Formula & Space group & Method & Direction-averaged plasma frequency [eV] \\
\hline
ReV$_{5}$H$_{3}$ & Cm, no. 8 & r²SCAN, from the Fermi surface & 3.79 \\
Al$_{2}$GaC & P6$_{3}$/mmc, no. 194 & r²SCAN, from the Fermi surface & 5.64 \\
antimony phosphide & Fm$\bar{3}$m, no. 225 & r²SCAN, from the Fermi surface & 5.69 \\
HgCdZn & I4mm & r²SCAN+rVV10, from the Fermi surface & 7.92 \\